Calculated properties

formula & symmetry & system & method & surface energy σ [J m⁻²] \\
\hline
CoCrB2O6 & C2/c & (22-1) surface & r2SCAN+U & 0.89 \\
Fe5CoB2 & Pmn21 & (010) surface & r2SCAN meta-GGA & 2.85 \\
V$_{2}$Be$_{3}$Zn(21-30) slab & P6$_{3}$/mmc & - & GGA-PBEsol & 2.94 \\
ordered MgTe$_{0.5}$S$_{0.5}$(110) slab & I-42d & - & r2SCAN+rVV10 & 0.59 \\
TaMo(112) slab & Imma & - & r2SCAN meta-GGA & 2.92 \\
ordered K$_{0.5}$Li$_{0.5}$C(101) slab & Pnma & - & r2SCAN+rVV10 & 0.51 \\
KTaS$_{2}$(0001) slab & P6$_{3}$/mmc & - & r2SCAN meta-GGA & 0.48 \\
BiIn$_{2}$S$_{4}$(111) slab & P4/nnc & - & r2SCAN+rVV10 & 0.47 \\